## [Au(OH)(H₂O)] dissolved in water, linear geom., spin mult. 1
ωB97M-V/SMD//B3LYP-D4 with no outer waters results
highest occupied molecular orbital (HOMO) energy: -9.553 eV
E_LUMO (possibly a diffuse state): 0.757 eV
ΔG_solv (implicit solvent): -96.9 kJ mol⁻¹
electric dipole moment (μ): 8.95 D

## Ru(cyclo-CH₂CHCHCHCHCH)(CO)₃* → Ru(CO)₃* + cyclo-CH₂CHCHCHCHCH* on Ru(0001)
optB88-vdW//rev-vdW-DF2 results
remark: the same calculation in rev-vdW-DF2 missed its lab check; the saddle is mainly another motion than the bond's breaking
intrinsic activation energy of the surface step, from the adsorbed reactant: 0.00 eV

## amorphous mixed oxide of indium, gallium and zinc in the atomic proportions 5:1:6, O atom (neighbours Zn at 1.96 Å (which has 4 O), Zn at 1.99 Å (4 O), In at 2.05 Å (5 O); 3.53 Å from the defect) at an O vacancy (charge 0; the missing O was bonded to 2 In and 1 Ga; nearest metals Ga at 1.5 Å, In at 1.8 Å, Zn at 3.2 Å, In at 3.3 Å and Zn at 3.4 Å), broadening of 1 eV, energy axis shifted so the ZnO peak matches experiment
r2SCAN with half a core hole results
remark: such values missed their lab check; a learned potential made the glass; includes a lasting rearrangement of the glass
rising-edge energy at 0.25 Mb in the O K-edge absorption spectrum: 530.97 eV
O K-edge XAS centroid (528–548 eV): 538.39 eV
O K-edge XAS peak position (1st of 5 peaks): 533.6 eV
O K-edge NEXAFS peak energy (2nd peak out of 5): 535.9 eV
energy position of peak 3 of 5 in the O K-edge absorption spectrum: 539.7 eV
O K-edge XAS peak position (4th of 5 peaks): 542.3 eV

## t-HfO₂ (space group P42/nmc) with uncompensated vacancies on 3.12% of the O sublattice, Hf₃₂O₆₂ cell, energetically most favorable orientation of this phase when held to the polar phase's (001) plane at 0% equibiaxial strain
DFT-r2SCAN results
remark: not checked against measurements; the tetragonal cell has distorted in this method
min(a_pc, b_pc, c_pc): 5.028 Å
median of the three pseudocubic lattice parameters: 5.084 Å
longest pseudocubic axis: 5.245 Å

## pristine iridium (111) substrate, surface Ir atom (bonded to H and 9 Ir; 0.1 Å above the adsorbate-free surface's top heavy atom) beside reacted HBr (split into Br (on Ir) and H (on Ir)), coverage 0.98 × 10¹⁴ cm⁻²
PBEsol ΔSCF on r2SCAN+rVV10 geometries results
remark: other products may be lower
binding energy of the Ir 4f7/2 photoemission line (zero at the Fermi level, calibrated using one measured line): 60.51 eV
Ir 4f7/2 CLS relative to the substrate component: -0.30 eV

## ZnInGaO4 (space group R3m), Ti on Ga's site
DD-RSH-CAM results
remark: less sure for a partly filled d or f shell; the host's gap may be too wide; this method missed its lab check
(+1/0) thermodynamic transition level above the valence band edge: 4.34 eV
(+1/0) thermodynamic transition level below the conduction band edge: 0.12 eV

## interstitially incorporated Cu in amorphous InGaZnO₄, E_F = E_CBM − E_g/2
DFT-r2SCAN results
remark: not checked against measurements; a learned potential made the glass
energetically favored charge state: 2 e

## Si₃N₄ capped with SiO₂, N atom (bonded to 3 Si at 1.70 to 1.71 Å; 2.3 Å into the amorphous Si3N4 from the interface) in a stack
r2SCAN ΔSCF on HSE06 geometries results
remark: atoms' shifts narrowly missed their lab check; one small model of the interface
N 1s chemical shift from the average binding energy in the bulk-like region of the amorphous Si₃N₄: 0.12 eV

## CH₃Cl adsorbed on the (131) surface of C54-phase TiSi₂ with mixed Si/Ti termination (lattice parameters a < b < c)
detailed balance with unit sticking on RPBE//rev-vdW-DF2 results
remark: the same calculation in rev-vdW-DF2 missed its lab check on binding energies
common logarithm of the desorption rate coefficient k_des in s⁻¹ at 200 °C: 12.0
common logarithm of the desorption rate coefficient k_des in s⁻¹ at 300 °C: 12.5
common logarithm of the desorption rate coefficient k_des in s⁻¹ at 400 °C: 12.8

## N_O in amorphous In-Ga-Zn-O (In:Ga:Zn = 4:1:1)
DFT-r2SCAN results
remark: a learned potential made the glass; not checked against measurements, and a related check on crystals missed
std. dev. of the charge-state transition level ε(+1/-1) over sites: 0.25 eV
SD over sites of the (+1/-1) CTL above the VBM: 0.26 eV

## wz-AlN:Zn,Hf with 4.17% Zn and 4.17% Hf as percentages of all cation sites, zero pressure, one Al₄₄Zn₂Hf₂N₄₈ SQS
DFT (LDA) results
clamped static relative permittivity perpendicular to the c axis: 8.44
clamped static relative permittivity along the c axis: 10.25

## Ga-Zn-O in the amorphous phase (Ga:Zn at. ratio 5:1), O atom (bonded to 2 Ga and 1 Zn; 3.32 Å from the defect) at an O vacancy (charge +2; the missing O was bonded to 1 Ga and 2 Zn; nearest metals Ga at 2.3 Å, Zn at 2.9 Å, Ga at 2.9 Å, Zn at 2.9 Å and Ga at 3.3 Å)
LAK on r2SCAN geometries results
remark: such values missed their lab check; a learned potential made the glass
¹⁷O quadrupolar coupling constant C_Q: 5.23 MHz

## gas-phase reaction Ti(OMe)4(NH3) → Ti(OMe)4 + NH3
a collision-limit estimate on ωB97M-V//PBE0-D3(BJ) results
remark: not checked against measurements; at the collision or kT/h limit
log10 of an upper bound on the high-pressure rate constant in s⁻¹ at 400 °C: 13.1

## hafnon (hafnium silicate), Hf vacancy, charge +1, spin 1/2, about C1 symmetry, nucleus: Hf with 8 O at 2.05 to 2.38 Å, 2.34 Å from the atom with the most spin
PBEsol on HSE06 geometries results
remark: the state is in doubt; the isotropic part lacks core polarization
isotropic hyperfine coupling constant of ¹⁷⁷Hf: -9.66 MHz
axial hyperfine constant b of hafnium-177 with A∥ = a + 2b: -0.52 MHz

## amorphous mixed oxide of indium, gallium and zinc in the atomic proportions 3:1:2, Ga atom (bonded to 4 O; 3.66 Å from the defect) at an O vacancy holding one H (charge +1; as H on metal; the missing O was bonded to 2 In and 2 Zn; nearest metals Zn at 1.8 Å, In at 2.1 Å, In at 2.5 Å, Zn at 2.6 Å and In at 3.1 Å)
DFT-r2SCAN results
remark: such values missed their lab check; a learned potential made the glass
⁷¹Ga quadrupole coupling constant (C_Q): -12.4 MHz
EFG asymmetry parameter η: 0.85

## gaseous PBr, name: phosphorus monobromide
CCSD(T)//ωB97X-D3(BJ) results
remark: not checked against measurements
vertical ionization potential: 9.06 eV
adiabatic ionization energy (AIE): 8.97 eV
vertical EA: 1.12 eV
adiabatic electron affinity (AEA): 1.27 eV
vertical detachment energy of the anion: 1.36 eV

## gas-phase dissociative electron attachment e⁻ + GeMe2(NMe2) → GeMe(NMe2)⁻ + CH3
B2GP-PLYP-D3(BJ)//ωB97X-D3(BJ) results
remark: not checked against measurements
0 K thermochemical threshold energy: 1.40 eV

## an isolated pair of neutral Si and In atoms, lowest electronic state found, spin-unrestricted
scalar-relativistic LDA results
remark: unlike r2SCAN's
N↑ − N↓ at 2 Å separation: 1

## the gas-phase ion-pair formation e⁻ + SnF4(OH2) → SnF3(OH2)⁺ + F⁻ + e⁻
PBE0-D3(BJ)//ωB97X-D3(BJ) results
remark: not checked against measurements
0 K thermochemical threshold energy: 9.62 eV

## Si(CH₃)₂F–OSiH₃ + H₃O⁺(aq) (Si–O acid hydrolysis, low-k OSG cluster model), with 3 extra explicit water molecules and 1 M etchant, via an associative route
ωB97M-V/SMD//B3LYP-D4 results
remark: this method missed its lab check; probably too high, as the hydronium must stay beside the bond
overall free-energy barrier ΔG‡ (25 °C, largest climb from the reactants or any earlier minimum): 96.8 kJ mol⁻¹
log₁₀(k_TST/s⁻¹) per bond (25 °C, [etchant] = 1 M): -4.2
dilute-limit log k at 25 °C (k = second-order Eyring rate constant per bond in M⁻¹ s⁻¹): -4.2

## amorphous Al₂O₃ surface bearing 7.2 OH groups per nm², reaction O-H* + Ru(dmbd)(CO)3 → O-Ru(CO)3(dmbd·H)* (Ru(dmbd)(CO)3 = tricarbonyl(2,3-dimethylbutadiene)ruthenium), 10 Pa gas pressure, 1.11 nm² cell
transition-state theory on rev-vdW-DF2//r2SCAN+rVV10 results
remark: this method missed its lab check on sticking probabilities; a lower path may exist; one patch of a glass that a learned potential made; the slab has a lower form; with estimated vibrations
base-10 logarithm of the unimolecular rate constant from the adsorbed state in s⁻¹ at 250 °C: 0.8

## pristine (0001) facet of β-phase Si₃N₄, C atom (in CH3; bonded to 3 H, and to Si of the surface) of reacted CH4 (split into CH3 (on Si) and H (on N)), coverage 0.67 × 10¹⁴ cm⁻²
HSE06 ΔSCF on r2SCAN+rVV10 geometries results
remark: its lab check passed, but had no case like this; the surface is metastable, as it has a lower form; other products may be lower
E_B(C 1s) (adsorbate-free surface E_vac = 0, calibrated to one experimental line): 289.08 eV

## CH3C(N)CHO adsorbed on Cu(111)
rev-vdW-DF2 results
shortest N–Cu bond length between adsorbate and surface: 1.93 Å
shortest O–Cu bond length between adsorbate and surface: 2.03 Å
r_max(C–H), adsorbate-internal bonds: 1.11 Å
longest C-C bond length in the adsorbate: 1.50 Å
d_C–N of the adsorbed species: 1.33 Å
d_C–O of the adsorbed species: 1.26 Å

## product complex of the gas-phase reaction HfCp2Cl2 + SiF(OH)(OSiH3)2 → Hf(OSiF(OSiH3)2)CpCl2 + CpH, singlet; second reactant: a molecular model of a silanol beside a fluoride; surface modeled: silica
PBE0-D3(BJ)//ωB97X-D3(BJ) results
remark: not checked against measurements
298 K enthalpy referenced to the isolated reactants: -48.4 kJ mol⁻¹

## the reaction MoO(EtCp)* → Mo(EtCp)* + O* on Mo(110)
rev-vdW-DF2 results
r(Mo···O) of the scissile bond in the transition structure: 2.65 Å
abs(ν_imag) at the TS, rigid slab: 73 cm^-1
net QTAIM charge on the adsorbate in the transition state: -0.93 e
zero-point energy correction to the forward activation energy: 0.08 eV

## surface reaction CH₃NCH₂_ads → CH₃NCH_ads + H_ads on CoAl(110), Al/Co termination
optB88-vdW//rev-vdW-DF2 results
remark: the same calculation in rev-vdW-DF2 missed its lab check
intrinsic activation energy of the surface step, from the adsorbed reactant: 0.06 eV
saddle-point energy with respect to the gaseous reactant: -1.82 eV

## fluorine-functionalized amorphous SiO₂ at a coverage of 4.1 F/nm², reaction BuSH → SBu* + H* (by S-H scission, opening one of the surface's Si-O bonds; BuSH = butanethiol), 1.45 nm² supercell
rev-vdW-DF2//r2SCAN+rVV10 results
remark: r2SCAN+rVV10 missed its lab check on barriers; an unconfirmed saddle; one patch of a glass that a learned potential made; the slab has a lower form
activation energy E_a referenced to the adsorbed state: 1.56 eV
E_TS relative to the separated reactants: 1.00 eV

## AuAl2 (space group Fm-3m), Au on Al's site
PBEsol + dilute-defect thermodynamics with r2SCAN vibrations results
remark: not checked against measurements
log10 of the equilibrium defect concentration per lattice site at 400 °C in the stoichiometric crystal: -9.6
log10 of the equilibrium defect concentration per lattice site at 400 °C with 0.2 at.% excess Al: -16.3
log10 of the equilibrium defect concentration per lattice site at 400 °C with 0.2 at.% excess Au: -2.7

## MoO(NH₃)Cl₄* → MoO(HCl)(NH₂)Cl₃* on the Mo/N-terminated β-Mo₂N(001) surface
optB88-vdW//rev-vdW-DF2 results
remark: the same calculation in rev-vdW-DF2 missed its lab check
intrinsic activation energy of the surface step, from the adsorbed reactant: 1.86 eV

## gas-phase dissociative electron attachment e⁻ + SnH3(SiMe3) → SnH3⁻ + SiMe3
B2GP-PLYP-D3(BJ)//ωB97X-D3(BJ) results
remark: not checked against measurements
0 K thermochemical threshold energy: 1.17 eV

## amorphous mixed oxide of indium, gallium and zinc in the atomic proportions 2:1:2, In atom (neighbours O at 2.10, 2.12, 2.15, 2.24 and 2.32 Å; nearest metal Zn at 2.99 Å; 3.68 Å from the defect) at interstitial H (charge 0; as H on metal; nearest metals Zn at 1.7 Å, Zn at 1.8 Å, In at 2.9 Å, In at 3.3 Å and In at 3.5 Å)
DFT-r2SCAN results
remark: a learned potential made the glass; the structure isn't a minimum in HSE06; this form is never the stable one in HSE06
s-projected atomic spin population (PAW sphere): -0.001 electrons
p-electron spin moment of the atom within its PAW sphere: -0.001 electrons
d-projected spin population within the atomic PAW sphere: 0.000 electrons

## elementary step SiI₃OC(CH₃)(CHC(CH₃)(O))* → SiI₂OC(CH₃)(CHC(CH₃)(O))* + I* over the Co/Si-terminated CoSi(100) slab
harmonic transition-state theory on rev-vdW-DF2 results
remark: this method missed its lab check on barriers; an adsorbate has partly split
common logarithm of the rate constant of the back reaction in s⁻¹ per site, at 300 °C and unit coverages: -4.0